Computed values

DFT (r2SCAN) predicts that Te substituting for W in hexagonal WO3 [P6/mmm] (1 in 6) has an a-axis length of 7.362 Å, a unit cell dimension c of 3.792 Å, a mean dopant-site bond length (CN = 6) of 1.905 Å and a relative change in mean atomic volume of -0.760 %.
HSE06+D3(BJ) gives a sheet of Fe2Te [P-3m1] (2 layers) a calculated band gap E$_{g}$ of 0.00 eV.
DFT (LDA) predicts that the (100) surface of CaRhIrSn2 [P4/nmm] (8.8 Å film) has a mean density of states in a window of roughly ±0.2 eV centred on E$_{F}$ of 0.523 states/eV per atom.
DFT (PBEsol) gives CoPt5 [P4/mmm] a shear sound speed (polycrystalline) of 2.078 km/s and a Debye temperature Θ$_{D}$ from the average sound velocity of 286.5 K.
HSEsol predicts that the (101) surface of Ti4CoBi2 [I4/mcm] (4.4 Å film) (remark: doubtful: it includes the strain energy of another functional's geometry) has a γ$_{surf}$ of 1.58 J/m².
hybrid DFT (HSE06) gives a thin (110)-oriented layer of Cu$_{2}$Nb (≈10-Å-thick layer, film plane {100} in the underlying cubic frame, outermost Cu exchanged for Ag) a calculated band gap E$_{g}$ of 0.00 eV.
DFT (PBEsol) predicts that a zirconium substitutional on lanthanum in trigonal Al$_{3}$CuPd$_{2}$La$_{3}$ [P31m] (site fraction 1/9) has a mean density of states in a window of roughly ±0.4 eV centred on E$_{F}$ of 0.566 states/eV per atom.
hybrid DFT (HSE06) gives a neutral Zn vacancy (next to 2 Se and 2 Te) in Zn4SSe2Te [Amm2] (32-atom cell, from the pure elements) (remark: doubtful: it includes the strain energy of another functional's geometry) an energy of formation of 2.96 eV.